First-principles data

CaLaY2Ru (P4/mmm) by r2SCAN meta-GGA => ρλ along the worst axis 30.8 ×10⁻¹⁶ Ω m²